DFT results

At the r2SCAN+rVV10 level, HoTe₃ (Cmcm, orthorhombic) shows a formation energy of -1.06 eV/atom.
At the DFT (r2SCAN) level, CdO₆RuSr₂ (C2/m, monoclinic) shows a formation energy of -1.98 eV/atom.
According to r2SCAN+U, Fe₂O₇Ti₂ (C2/m, monoclinic) has a formation energy of -2.48 eV/atom.
According to DFT (r2SCAN), KNa2Hg4 (I4/mmm) has a formation energy of -0.28 eV/atom.
At the r2SCAN+U level, O₁₂Pb₂V₅ (P2/c, monoclinic) shows a formation energy of -2.28 eV/atom.
At the r2SCAN+U level, Sr4CuFe3O12 (Im-3m) shows a formation energy of -2.05 eV/atom.
According to DFT (r2SCAN), RuSrY₃ (Pmma, orthorhombic) has a formation energy of -0.19 eV/atom.
At the DFT (r2SCAN) level, TiNi5P (P4/mmm) shows a formation energy of -0.48 eV/atom.
According to DFT (r2SCAN), ZrTi7Ni5 (Imm2) has a formation energy of -0.26 eV/atom.
According to DFT (r2SCAN), As₂NbV (Pnma, orthorhombic) has a formation energy of -0.64 eV/atom.
At the DFT (r2SCAN) level, Cu3AuAl2 (I41/amd) shows a formation energy of -0.24 eV/atom.
According to DFT (r2SCAN), Al₃Sn₄Y₂ (Cmce, orthorhombic) has a formation energy of -0.30 eV/atom.
According to DFT (r2SCAN), Sc6GaP2Se3 (C2/m) has a formation energy of -1.62 eV/atom.
According to DFT (r2SCAN), O₅PPt (C2/c, monoclinic) has a formation energy of -1.29 eV/atom.
According to r2SCAN+rVV10, ThICl (P21/m) has a formation energy of -1.65 eV/atom.
According to DFT (r2SCAN), HgPd₆Pu (P4/mmm, tetragonal) has a formation energy of -0.47 eV/atom.